Simulation summary

As₂Se₃ (R-3m) was studied in r2SCAN+D4, where its magnetic moment equals 0.00 μB/atom.
Within r2SCAN+rVV10, Mg2CoSe3 (Cmc21) is found to have a magnetic moment of 0.00 μB/atom.
Within r2SCAN+rVV10, GeS3 (I212121) is found to have a magnetic moment of 0.00 μB/atom.
the cesium osmium oxide Cs₃OsO₄ (I4/mmm) was studied in r2SCAN (remark: the magnetic order is undecided), where its magnetic moment equals 0.12 μB/atom.
FeSiO₄ (C2/c) was studied in r2SCAN+U, where its magnetic moment equals 0.67 μB/atom.
Ti₅Co₈Rh₂In₅ intermetallic (I4/mmm) was studied in r2SCAN, where its magnetic moment equals 0.00 μB/atom.
HfSi₂N₄ (R-3) was studied in r2SCAN+rVV10, where its magnetic moment equals 0.00 μB/atom.
HfTaMoSe6 (P3) was studied in r2SCAN+rVV10 (remark: the magnetic order is undecided), where its magnetic moment equals 0.00 μB/atom.
Within r2SCAN+U+rVV10, Mn₇OF₁₂ (P-4) is found to have a magnetic moment of 0.00 μB/atom.
the tantalum silicide Ta₇Si (P4/mbm) was studied in r2SCAN, where its magnetic moment equals 0.00 μB/atom.
K₆Be₄O₁₉C₆ (R-3) was studied in r2SCAN, where its magnetic moment equals 0.00 μB/atom.
Within r2SCAN, Cr₇PdGa₄ intermetallic (P4/mmm) is found to have a magnetic moment of 0.00 μB/atom.
Within r2SCAN, spinel V₂LiO₄ is found to have a magnetic moment of 0.43 μB/atom.
Within r2SCAN, La₅Si₃O (I4/mcm) is found to have a magnetic moment of 0.12 μB/atom.
GdNbSiN4 (Ama2) was studied in r2SCAN+rVV10 (remark: the magnetic order is undecided), where its magnetic moment equals 0.00 μB/atom.
the barium chromium sulfide BaCrS₂ (P4/nmm) was studied in r2SCAN (remark: the magnetic order is undecided), where its magnetic moment equals 0.00 μB/atom.
the yttrium tin tantalum nitride YSn₂TaN₄ (C2/c) was studied in r2SCAN+rVV10, where its magnetic moment equals 0.00 μB/atom.
Ba2SnF8 (C2/m) was studied in r2SCAN, where its magnetic moment equals 0.00 μB/atom.
Within r2SCAN, TiWSn₄ intermetallic (F222) is found to have a magnetic moment of 0.00 μB/atom.
Within r2SCAN+U, NiMn2O4 (P2/m) is found to have a magnetic moment of 0.86 μB/atom. As measured, NiMn2O4 (phase not stated) has a saturation moment per atom of 0.25 μB (4.2 K, cation distribution parameter y = 0.93).
the uranium boride UB₂ (P6/mmm) was studied in r2SCAN (remark: the magnetic order is undecided), where its magnetic moment equals 0.40 μB/atom.
Within r2SCAN, the tantalum nitride TaN₂ (C2/m) (remark: the magnetic order is undecided) is found to have a magnetic moment of 0.01 μB/atom.
the platinum copper phosphide PtCu₂P₂ (P1) was studied in r2SCAN+rVV10, where its magnetic moment equals 0.00 μB/atom.
Ni₃CoWTa₃B₄ (Pm) was studied in r2SCAN, where its magnetic moment equals 0.00 μB/atom.